At the DD-RSH-CAM level, wurtzite beryllium telluride (P6<sub>3</sub>mc, no. 186) ((11-20) in-plane biaxial strain of +1.5%) shows a theoretical smallest direct gap of 3.619 eV. Measurements on unstrained BeTe (F-43m) find a smallest direct gap of 4.1 eV (298 K).
According to DFT-HSE06, rutile tin(IV) oxide (P = 4.5 GPa) has a theoretical smallest direct gap of 3.166 eV. Measurements on SnO2 (P42/mnm) find a band gap of 3.5 eV (n-type electrode).
At the DFT-PBEsol level, CsK2Cu3As2 (R-3m) (at 8 GPa) shows a theoretical smallest direct gap of 0.375 eV.
At the HISS level, trigonal WMo<sub>2</sub>S<sub>5</sub>Se (P3m1, no. 156) shows a theoretical smallest direct gap of 1.541 eV.